First-principles data

Calculations on V_Te^× (site 2 of 2) in manganese titanium chromium telluride (Mn2TiCrTe6) (R3) (30-atom host supercell, chemical potentials taken from the elemental phases) with PET-OMat-S (machine-learned potential) yield a formation energy E_f of 1.77 eV.
With r2SCAN, we obtain for V_S^× (site 5 of 5) in Zn7S5SeTe (R3m) (42-atom host supercell, chemical potentials taken from the elemental phases) a formation energy E_f of 4.11 eV.
Calculations on V_Pt^× (6-fold site) in intermetallic Sr3Pt7Au2 (C2/m) (36-atom host supercell, chemical potentials taken from the elemental phases) with PET-OMAD-S (machine-learned potential) yield a formation energy E_f of 2.02 eV.
With r2SCAN+rVV10+SOC, we obtain for V_Ta^× in TaBSe (R-3m) (24-atom host supercell, chemical potentials taken from the elemental phases) a formation energy E_f of 4.98 eV.
With PBEsol, we obtain for In_Sc^× in scandium hafnium indium carbide (Sc2HfInC) (P4/mmm) (30-atom host supercell, chemical potentials taken from the elemental phases) a formation energy E_f of 2.39 eV.
With optB86b-vdW, we obtain for Sr_i^× in strontium orthogermanate (I4/mmm) (35-atom host supercell, chemical potentials taken from the elemental phases) (remark: doubtful: it includes the strain energy of another functional's geometry) a formation energy E_f of 5.48 eV.
Calculations on V_Al^× in zirconium aluminum carbide (Zr2AlC) (R-3m) (28-atom host supercell, chemical potentials taken from the elemental phases) with PET-OMAD-S (machine-learned potential) yield a formation energy E_f of 1.97 eV.
With r2SCAN, we obtain for V_Ba^× in barium platinum antimonide (BaPt2Sb2) (C2/m) (40-atom host supercell, chemical potentials taken from the elemental phases) a formation energy E_f of 3.89 eV.
With MACE-MPA-0 (machine-learned potential), we obtain for C_i^× in intermetallic Ir5Co4 (I4/mmm) (27-atom host supercell, chemical potentials taken from the elemental phases) (remark: not the ground state) a formation energy E_f of 1.03 eV.
Calculations on a neutral Sb vacancy in GeBi2Sb2Te7 (P-3m1) (36-atom cell, from the pure elements) with HSE06 (remark: doubtful: it includes the strain energy of another functional's geometry) yield a formation energy E_f of 1.73 eV.
Calculations on Pb_Te^× (next to 1 Mg, 2 Pb and 3 Sn) in magnesium lead tin telluride (MgPbSn2Te4) (P2/m) (32-atom host supercell, chemical potentials taken from the elemental phases) with LDA (remark: doubtful: it includes the strain energy of another functional's geometry) yield a formation energy E_f of 1.67 eV.
Calculations on Mg_i^× in ordered Mg0.5Zn0.5O (Pmc21) (32-atom host supercell, chemical potentials taken from the elemental phases) with r2SCAN yield a formation energy E_f of 1.77 eV.